DFT results

Task: estimate the optB88-vdW//rev-vdW-DF2 result for the surface reaction NH2NH_ads → NHNH_ads + H_ads on TiN(100), N/Ti termination (remark: not checked against measurements).
Answer: reaction energy (each species adsorbed separately) 0.43 eV

Task: estimate the DFT-HSE06 result for O substituting for an inner N atom in freestanding single-layer MoSi2N4 (remark: a shallow level, mostly set by the cell's size; depends on the cell's size; such values missed their lab check).
Answer: transition level above valence band (+1/0) 1.78 eV, transition level below conduction band (+1/0) 0.50 eV and transition level relative to the vacuum level (+1/0) -4.01 eV

Q: What does DFT-PBEsol give for S substituting for Co at the coincidence interface of B20 CoSi(001) with Ru(0001) (areal solute density 1/0.96 nm⁻², commensurate 5:15 surface cells, θ = 11.6°, ε(Ru) = 2.5%, -1.4%) (remark: not checked against measurements; an idealized interface, with no sites tried inside the Ru; the interface was relaxed in a higher electronic state; the solute relaxes over 1 Å off that site)?
A: The segregation energy from a substitutional site in bulk CoSi (negative if bound) (most stable site) is -3.51 eV.

Q: What does DFT-r2SCAN give for Hf0.5Zr0.5O2:Ce (Pca2₁, Ce on 6.25% of cation sites) ((111) film, +2% biaxial strain, Hf15Zr15Ce2O64 SQS cell, single domain, axis 1 = long axis, axis 3 ∥ P (fluorite reference)) (remark: not checked against measurements)?
A: The piezoelectric constant d33,f of a clamped film (along its normal) is -2.00 pm/V.

Task: estimate the r²SCAN+rVV10 result for a single N2 molecule on a pristine freestanding hexagonal SiO2 bilayer (in the van der Waals well).
Answer: net spin moment 0.00 μB

Task: estimate the HSE06 + Boltzmann transport with a constant mean free path result for Li3 Sn4 Zn2 in P6_3/mmc (r2SCAN lattice parameters and atomic positions) (remark: not checked against measurements).
Answer: transverse orbital magnetoresistance Δρ/ρ (averaged over three axes, with field times mean free path at 100 T nm) 3.6 %, transverse orbital magnetoresistance Δρ/ρ (averaged over three axes, with field times mean free path at 1000 T nm) 65 %, longitudinal orbital magnetoresistance Δρ/ρ (averaged over three axes, with field times mean free path at 100 T nm) 1.2 % and longitudinal orbital magnetoresistance Δρ/ρ (averaged over three axes, with field times mean free path at 1000 T nm) 13 %

Q: What does RPBE//rev-vdW-DF2 give for the reaction iPr-dad* → 2 CH3CH(CH3)NCH* on Ni/Si-terminated NiSi(111) (iPr-dad: 1,4-diisopropyl-1,4-diazabutadiene) (remark: not checked against measurements; the surface itself rearranges)?
A: The reaction energy (each species adsorbed separately) is -0.28 eV.

Q: What does DFT-r2SCAN give for a threefold-coordinated Si atom with one dangling bond and three Si neighbours, near the interface between HfSiO4 and Si(001) (0.6 Å into the Si from interface 1, the upper (001) face of Si against HfSiO4, total charge 0, reaction: Si-H → bare Si + H in a nearby bond) (remark: one path at one site in one model; the same calculation in HSE06 missed its lab check)?
A: The forward barrier is 2.43 eV, the reverse barrier is 0.94 eV and the reaction energy (final less initial state) is 1.48 eV.

Q: What does scalar-relativistic r²SCAN give for an isolated neutral Ar–Sb atom pair (lowest-energy electronic solution found)?
A: The highest occupied orbital energy (1.2 Å apart) is -3.36 eV, the highest occupied orbital energy (1.3 Å apart) is -3.36 eV, the highest occupied orbital energy (1.4 Å apart) is -3.38 eV, the highest occupied orbital energy (1.5 Å apart) is -3.43 eV, the highest occupied orbital energy (1.6 Å apart) is -3.49 eV and the highest occupied orbital energy (1.8 Å apart) is -3.63 eV.

Q: What does ωB97M-V//r²SCAN+rVV10 give for the reaction OH* + CF3C2H4SH → C3H4F3S* + H2O on amorphous Al2O3 with 7.2 OH/nm² (slab cell with a surface area of 1.11 nm²) (remark: r2SCAN+rVV10 missed its lab check on barriers; a lower path may exist; one patch of a glass that a learned potential made; the slab has a lower form)?
A: The activation barrier (from the adsorbed state) is 0.97 eV and the transition-state energy (relative to the separated reactants) is -0.05 eV.

Task: estimate the r²SCAN+rVV10 result for the reaction O-H* + SnI4 → O-SnI3* + HI (first ligand exchange) on hydroxylated wurtzite ZnO(0001) with 5.6 bridging OH/nm² (lateral cell area of 1.08 nm²) (remark: the polar slab has an unscreened field).
Answer: length of the new Sn-O bond in the product 1.90 Å

Q: What does DFT-r2SCAN give for the (Ca_{Ga} + P_{N}) complex in wurtzite gallium nitride (charge +1, C1 symmetry, local vibrational mode: the highest of 3, in a phonon gap) (remark: its lab check passed, but had no case like this)?
A: The harmonic wavenumber is 501 cm-1 and the harmonic wavenumber (¹⁵N in place of ¹⁴N at an N 1.82 Å from the defect's P) is 497 cm-1.

Q: What does RPBE ΔSCF on r²SCAN+rVV10 geometries give for a Ga atom (in C2H6Ga; bonded to 2 C, and to 4 Mo of the surface) of the adsorbed product of the step GaMe3 → GaMe2* + Me* on bare (110)-oriented molybdenum surface (adsorbed at a surface density of 0.89 × 10¹⁴ per cm²) (remark: not checked against measurements; the product may have lower forms)?
A: The core-level Ga 2p3/2 binding-energy shift (relative to Ga bonded to 3 C in gaseous GaMe3, after adding the adsorbate-free surface's work function) is -2.50 eV.

Task: estimate the transition-state theory on optB88-vdW//r²SCAN+rVV10 result for the reaction [C4H10O3P]* + Ru(tmm)(CO)3 → [C4H10O3P]Ru(tmm)(CO)2* + CO (Ru(tmm)(CO)3 = tricarbonyl(trimethylenemethane)ruthenium) at a full inhibitor layer of butylphosphonic acid (bound by BuPO3H2 → PC4H10O3* + ½ H2; 5.4 per nm²) on Cu (111), bare (1.48 nm² surface unit cell, gas-phase pressure of 10 Pa) (remark: not checked against measurements; from a constrained structure, not a true saddle; the final products' energy is unknown; with estimated vibrations).
Answer: log10 of the net rate per site in s⁻¹, ignoring competing reactions (150 °C) -60.3, log10 of the net rate per site in s⁻¹, ignoring competing reactions (250 °C) -48.9 and log10 of the net rate per site in s⁻¹, ignoring competing reactions (350 °C) -41.1

Q: What does DFT-r2SCAN give for an O atom (bonded to 1 In, 1 Ga and 1 Zn; 3.07 Å from the defect) at an O vacancy holding one H (charge +1; as H on metal; the missing O was bonded to 3 In; nearest metals In at 2.1 Å, In at 2.1 Å, In at 2.2 Å, Zn at 2.9 Å and Ga at 3.4 Å) in amorphous InGaZnO4 quenched at 3 K/ps (remark: not checked against measurements; a learned potential made the glass; without the cell's charged background, about 0.2 eV higher per unit of positive charge; with the core hole its sign may differ)?
A: The initial-state O 1s binding-energy shift (relative to its element's mean in the defect-free film) is -0.06 eV and the initial-state O 1s binding-energy shift (relative to the same atom without the defect) is 0.30 eV.

Q: What does DFT-r2SCAN give for Si solute at the (10-11)[1-210] symmetrical tilt grain boundary in hcp Ru (areal solute density 1/0.66 nm⁻²) (remark: not checked against measurements)?
A: The free-surface segregation energy from a substitutional site in bulk Ru (negative if bound) (solute at its most stable site on either fracture surface) is -1.44 eV.

Task: estimate the r²SCAN+rVV10//rev-vdW-DF2 result for the reaction CoH* + H* → Co* + H2* on Si-terminated CoSi2(111) (remark: the same calculation in rev-vdW-DF2 missed its lab check; probably too high; only an estimate, as no saddle converged).
Answer: activation barrier from the separately adsorbed reactants 0.56 eV

Q: What does r²SCAN+rVV10 give for a full inhibitor layer of diethyl sulfide (bound by Et2S → Et2S*) on amorphous HfO2 with 6.7 OH/nm² (in-plane cell area 1.19 nm², areal density of 2.5 molecules/nm²) (remark: one patch of a glass that a learned potential made; this layer may not form)?
A: The mean length of the S-Hf bonds to the surface is 2.96 Å, the mean Bader charge of a molecule's largest adsorbed fragment is 0.04 e and the change in the cell's dipole moment from the uninhibited surface (positive if its positive end points outward) is 0.62 e Å.

Task: estimate the optB88-vdW//r²SCAN+rVV10 result for the reaction N-H* + Ru(EtCp)(NC4H4) → N-Ru(EtCp)* + pyrrole (Ru(EtCp)(NC4H4) = (ethylcyclopentadienyl)(pyrrolyl)ruthenium) on β-Si3N4(0001) with 6.0 OH/nm² and 6.0 NH/nm² (slab cell with a surface area of 1.50 nm²) (remark: not checked against measurements; other bonds change too; the slab has a lower form).
Answer: reaction energy (from the separated reactants to the adsorbed products) 0.02 eV, reaction energy (from the separated reactants to the separated products) 0.86 eV and desorption energy of the gaseous product 0.84 eV

Q: What does DFT-PBEsol give for a coherent epitaxial Al film on Zr(0001) (remark: the same calculation in r2SCAN+rVV10 missed its lab check on wetting)?
A: The energy per atom to add monolayer 1 from the unstrained bulk metal (negative if it wets) is -0.44 eV, the energy per atom to add monolayer 2 from the unstrained bulk metal is 0.08 eV, the energy per atom to add monolayer 3 from the unstrained bulk metal is 0.03 eV, the change in surface energy from the first monolayer, against the bulk metal is -0.80 J/m², the binding energy per atom of the first monolayer against free atoms (positive if bound) is 4.25 eV and the energy per atom to bury the first monolayer under the substrate's top layer is 0.09 eV.

Task: estimate the DD-PBE0 on HSE06 geometries result for a Pt_{Si} center in silicon-I (charge -1, spin 1/2, about C1 symmetry, nucleus: Si with 1 Pt at 2.34 Å and 3 Si at 2.34 to 2.38 Å, 2.34 Å from the atom with the most spin) (remark: not the lowest state that a search found; the ground state is unsure; rough, as it's sensitive to the k-mesh; the isotropic part lacks core polarization).
Answer: isotropic ²⁹Si hyperfine coupling a -100 MHz and axial ²⁹Si hyperfine coupling b (A∥ = a + 2b) -17.4 MHz

Task: estimate the ωB97M-V/SMD//B3LYP-D4 result for the aqueous cleavage of the Si-O bond of Si(OH)3-OAs(OH)2 (a cluster model of arsenic-doped oxide) by water (associative mechanism, in pure water, 3 extra water molecules treated explicitly) (remark: this method missed its lab check; the change with temperature is unreliable).
Answer: Gibbs energy barrier at 80 °C (largest rise from the reactants or any minimum reached first) 90.9 kJ/mol, log10 of the Eyring rate per bond in s⁻¹ (80 °C, in pure water) -0.6, Gibbs energy barrier at 160 °C (largest rise from the reactants or any minimum reached first) 107.5 kJ/mol and log10 of the Eyring rate per bond in s⁻¹ (160 °C, in pure water) 0.0

Q: What does rev-vdW-DF2//r²SCAN+rVV10 give for the reaction Ni(acnac)* + Hacnac(g) → Ni(acnac)2* + H* (on O) (acnac = 4-iminopent-2-en-2-olate) at a top Ni atom (originally bonded to 5 O) on clean NiO(100) surface (A = 1.38 nm² per surface cell) (remark: not checked against measurements; its electronic state is in doubt)?
A: The reaction energy of the ligand's uptake is -1.69 eV.

Q: What does DFT-PBEsol give for polar o-Hf0.5Zr0.5O2 with 6.25% of the cations replaced by Gd and 1.56% of the O sites left vacant as compensation (ε = +3% (biaxial), (111) film, Hf15Zr15Gd2O63 SQS supercell, uniform P reversal, oxygen moving across the cation planes via a Pbcm structure) (remark: not checked against measurements)?
A: The switching barrier is 165.3 meV per formula unit, the energy of the reversed state relative to the start, with the dopants left in place is -5.5 meV per formula unit and the spontaneous polarization (half the charge switched along c) is 74.0 μC/cm².